Simulation summary

| Formula | Case | Theory | Remark | Log10 of the uptake rate on W(110) over that on SiO2 (150 °C) |
|---|---|---|---|---|
| clean W(110) vs. amorphous SiO2 with 4.1 OH/nm² | initial uptake of (cyclopentadienyl)tris(dimethylamido)hafnium after the inhibitor trimethoxy(propyl)silane (100 Pa; a full layer wherever it stays), partial pressure of the precursor: 10 Pa | transition-state theory on r2SCAN+rVV10 (no better than guessing on published processes) | this method missed its lab check on sticking probabilities; first steps on ideal surfaces, not a film's selectivity; one patch of a glass that a learned potential made; the slab has a lower form; this approach missed its lab check on selectivity | -18.9 |